Calculated properties

We ran r²SCAN on Zn4ZrSb2As2 in P4/mmm (-1.5% biaxial strain in the (001) plane) (remark: doubtful) and found that its E_strained − E_unstrained is 3.686 meV per atom. We ran GGA-PBEsol on the manganese sulfide MnS in R3̄m, #166 (+3.6% biaxial strain in the (0001) plane, other dimensions held) (remark: doubtful) and found that its E_strained − E_unstrained is 22.43 meV per atom. When ordered AlW₀.₅Mo₀.₅ in C2/m, #12 (+2% biaxial strain in the (001) plane, other dimensions held) is calculated with PET-MAD-S 1.6 (machine-learned potential), the E_strained − E_unstrained is 16.87 meV per atom and the average of the two in-plane principal stresses (tension taken as positive) is 8.506 GPa. When the barium titanium oxide Ba₄Ti₃O₁₀ in Cmce, #64 (-2.25% uniaxial strain along [010]) is calculated with GGA-PBEsol, the E_strained − E_unstrained is 5.024 meV per atom and the uniaxial normal stress (compression negative) is -5.311 GPa. When zinc-blende AlAs in F-43m (-1.5% biaxial strain in the (001) plane) is calculated with r²SCAN, the E_strained − E_unstrained is 3.946 meV per atom and the average of the two in-plane principal stresses (tension taken as positive) is -1.878 GPa. When the lithium niobium sulfide Li₃NbS₄ in P4̄3m, #215 (+2.25% biaxial strain in the (001) plane, other dimensions held) is calculated with optB88-vdW, the E_strained − E_unstrained is 2.759 meV per atom and the average of the two in-plane principal stresses (tension taken as positive) is 0.702 GPa. When HfZrGe2O8 in I-4 (-1% biaxial strain in the (100) plane) is calculated with MACE-MPA-0 (machine-learned potential), the E_strained − E_unstrained is 2.564 meV per atom and the average of the two in-plane principal stresses (tension taken as positive) is -3.884 GPa. When Al2NP in R3m (+1% uniaxial strain along [1-100], other dimensions held) is calculated with PET-OMAD-S (machine-learned potential), the E_strained − E_unstrained is 0.936 meV per atom and the uniaxial normal stress (compression negative) is 1.887 GPa. We ran GGA-PBEsol on AgCu2Ga in P4/mmm (+3% biaxial strain in the (001) plane, other dimensions held) (remark: doubtful) and found that its E_strained − E_unstrained is 18.28 meV per atom. When the tin zinc sulfide SnZnS₂ in Pm, #6 (-3% biaxial strain in the (010) plane) is calculated with LDA, the E_strained − E_unstrained is 8.029 meV per atom and the average of the two in-plane principal stresses (tension taken as positive) is -1.927 GPa. We ran GGA-PBEsol on a 2D slab of As₂Te₃ (+1.5% uniaxial strain along a shortest lattice vector) and found that its E_strained − E_unstrained is 1.147 meV per atom and its uniaxial membrane stress (negative in compression) is 0.682 N/m. We ran MACE-MPA-0 (machine-learned potential) on intermetallic NbMo in Cmmm, #65 (+3.6% shear strain between [010] and [001]) and found that its E_strained − E_unstrained is 9.155 meV per atom and its shearing stress (τ) is 4.802 GPa. When ordered Zr₀.₅Ti₀.₅N in P4/mmm, #123 (+0.5% biaxial strain in the (110) plane) is calculated with SevenNet-l3i5 (machine-learned potential), the E_strained − E_unstrained is 0.996 meV per atom and the average of the two in-plane principal stresses (tension taken as positive) is 2.844 GPa. When the titanium tungsten arsenide TiWAs₂ in Imm2, #44 (-1% biaxial strain in the (010) plane) is calculated with PET-OMat-S (machine-learned potential), the E_strained − E_unstrained is 2.404 meV per atom and the average of the two in-plane principal stresses (tension taken as positive) is -2.300 GPa. We ran PET-OMAD-S (machine-learned potential) on NaLiC2 in Imm2 (+1% biaxial strain in the (010) plane) and found that its E_strained − E_unstrained is 0.420 meV per atom and its average of the two in-plane principal stresses (tension taken as positive) is 0.466 GPa. When the barium gold lead oxide BaAu₂PbO₄ in C2/m, #12 (+1.5% biaxial strain in the (001) plane) is calculated with GGA-PBE, the E_strained − E_unstrained is 2.777 meV per atom and the average of the two in-plane principal stresses (tension taken as positive) is 1.381 GPa.